First-principles data

[r²SCAN] Ti4N5 [P-1, No. 2]: density = 4.72 g/cm³, energy above competing phases = 38 meV/atom, cohesive energy = 6.47 eV/atom, states at Fermi level = 0.24 per eV per atom
[r²SCAN] NbMoCo2Si2 [Pmn2_1, No. 31]: density = 7.86 g/cm³, energy above competing phases = 5 meV/atom, cohesive energy = 5.69 eV/atom, states at Fermi level = 0.50 per eV per atom
[r2SCAN+D4] LiUO3F [Pnma]: density = 5.06 g/cm³, energy above competing phases = 105 meV/atom
[LDA] La2Pt5B2 [P4/mmm, No. 123]: density = 14.54 g/cm³, energy above competing phases = 183 meV/atom, states at Fermi level = 0.35 per eV per atom
[r²SCAN] calcium pyrovanadate [P4_12_12, No. 92]: density = 3.25 g/cm³, energy above competing phases = 6 meV/atom, cohesive energy = 6.05 eV/atom
[r²SCAN] CuHgBeAlTe4 [I-4]: density = 6.04 g/cm³, energy above competing phases = 15 meV/atom, cohesive energy = 2.97 eV/atom
[r²SCAN] Ca3MgCdO5 [P3m1, No. 156]: density = 4.13 g/cm³, energy above competing phases = 139 meV/atom, cohesive energy = 4.97 eV/atom
[r²SCAN] PdAuRe2N4 [P-3m1, No. 164]: density = 13.30 g/cm³, energy above competing phases = -5 meV/atom, cohesive energy = 5.33 eV/atom, states at Fermi level = 0.12 per eV per atom